First-principles data

| Crystal | Space group | Case | Functional | Result |
|---|---|---|---|---|
| ScMoNi6 | Pmm2 | Cr substituting for Mo, 1 in 4 | r²SCAN+rVV10 | density of states within about 0.4 eV of the Fermi level 0.857 states/eV per atom; spin polarisation near the Fermi level 4.68 %; net spin moment of the cell 3.449 μB; largest spin moment on one atom 2.675 μB |
| TaZrSrBaO6 | No. 216 | - | r²SCAN+D3(BJ)-ATM | density of states within about 0.4 eV of the Fermi level 0.191 states/eV per atom |
| Cr2ZnTe4 | No. 227 | - | GGA-PBEsol | density of states within about 0.4 eV of the Fermi level 0.233 states/eV per atom; spin polarisation near the Fermi level 51.43 %; largest spin moment on one atom 3.008 μB |
| Zr2Si | No. 140 | point defect Rh_Zr, 1 in every 16 substituted | HSE06 | density of states within about 0.4 eV of the Fermi level 0.446 states/eV per atom |
| Nb5Ta5C2N3 | No. 156 | point defect W_Ta (site 1 of 5), W doping level: 20% | r²SCAN+rVV10 | density of states within about 0.4 eV of the Fermi level 0.392 states/eV per atom |
| TiPt3Se8 | P-3m1 | neutral F interstitial, 36-atom cell | rVV10 | density of states within about 0.4 eV of the Fermi level 0.210 states/eV per atom |
| GaCu3 | No. 221 | - | mBEEF | density of states within about 0.4 eV of the Fermi level 0.285 states/eV per atom |
| RuMo4Ti3N8 | No. 8 | neutral point defect V_Mo (site 2 of 4), supercell size: 32 atoms | r²SCAN | density of states within about 0.4 eV of the Fermi level 0.402 states/eV per atom |
| CoIrMo2 | No. 123 | point defect Ni_Co, 1 in every 8 substituted | r²SCAN | density of states within about 0.4 eV of the Fermi level 0.720 states/eV per atom |
| InWO4 | No. 47 | - | HSE06 | density of states within about 0.4 eV of the Fermi level 0.179 states/eV per atom |
| Ni2Ge | No. 194 | point defect Pd_Ge, 1 in every 12 substituted | HSE12s | density of states within about 0.4 eV of the Fermi level 0.378 states/eV per atom |
| AlRhIrMg | No. 216 | neutral point defect V_Al, supercell size: 32 atoms | mBEEF | density of states within about 0.4 eV of the Fermi level 0.426 states/eV per atom |
| Ni2ZrSi2 | No. 139 | point defect Co_Si, 1 in every 10 substituted | HSE06 | density of states within about 0.4 eV of the Fermi level 0.436 states/eV per atom |
| Sc5C | R-3m | - | r²SCAN+D3(BJ)-ATM | density of states within about 0.4 eV of the Fermi level 1.212 states/eV per atom |
| PdSr2Ba2 | No. 123 | neutral point defect H_i, supercell size: 30 atoms | BEEF-vdW | density of states within about 0.4 eV of the Fermi level 0.824 states/eV per atom |
| Ru5PdGa5Pb | C2 | close pair | OFR2 | density of states within about 0.4 eV of the Fermi level 0.501 states/eV per atom |
| NiNb3 | No. 223 | - | BEEF-vdW | density of states within about 0.4 eV of the Fermi level 1.162 states/eV per atom |
| ordered Si1.5Ge0.5C | No. 31 | - | optB86b-vdW | density of states within about 0.4 eV of the Fermi level 0.126 states/eV per atom |
| Ni2Ta9S6 | No. 189 | point defect Se_S (4-fold site), Se doping level: 8.33% | r²SCAN+SOC | density of states within about 0.4 eV of the Fermi level 0.441 states/eV per atom |
| In2AuBaGe | No. 42 | - | SOGGA | density of states within about 0.4 eV of the Fermi level 0.362 states/eV per atom |
| Ga2InRuSc4 | No. 166 | point defect Zr_Sc (14-fold site), 1 in every 16 substituted | OFR2 | density of states within about 0.4 eV of the Fermi level 0.473 states/eV per atom |
| La4SbSe2S | No. 74 | - | r²SCAN | density of states within about 0.4 eV of the Fermi level 0.508 states/eV per atom |
| Al3RhSc2YSi2 | No. 38 | neutral point defect Y_Al (site 2 of 2), supercell size: 36 atoms | r²SCAN+D3(BJ)+SOC | density of states within about 0.4 eV of the Fermi level 0.379 states/eV per atom |
| Zr2TaRh | P4/mmm | neutral Rh-on-Zr antisite, 32-atom cell | optPBE-vdW | density of states within about 0.4 eV of the Fermi level 0.873 states/eV per atom |
| BaNi2Si | P63/mmc | neutral Ni vacancy, 32-atom cell | r²SCAN | density of states within about 0.4 eV of the Fermi level 0.649 states/eV per atom |
| Ta2NbMoSe8 | P-6m2 | neutral Se vacancy (site 1 of 4), 36-atom cell | r²SCAN+rVV10 | density of states within about 0.4 eV of the Fermi level 0.596 states/eV per atom |
| Sc8CN3S3 | No. 166 | neutral point defect N_i, supercell size: 30 atoms | HSE06 | density of states within about 0.4 eV of the Fermi level 0.230 states/eV per atom |
| PtSSe | No. 164 | - | r²SCAN+D3(BJ) | density of states within about 0.4 eV of the Fermi level 0.112 states/eV per atom |
| La4SbSe3 | No. 139 | point defect Bi_Sb, 1 in every 5 substituted | r²SCAN | density of states within about 0.4 eV of the Fermi level 0.562 states/eV per atom |
| Al7Ti | No. 12 | neutral point defect V_Al (site 4 of 4), supercell size: 32 atoms | r²SCAN | density of states within about 0.4 eV of the Fermi level 0.486 states/eV per atom |
| Ir9Ta2Zr | No. 123 | neutral point defect H_i, supercell size: 24 atoms | r²SCAN | density of states within about 0.4 eV of the Fermi level 0.371 states/eV per atom |
| TiIn3 | I4/mmm | - | r²SCAN | density of states within about 0.4 eV of the Fermi level 0.499 states/eV per atom |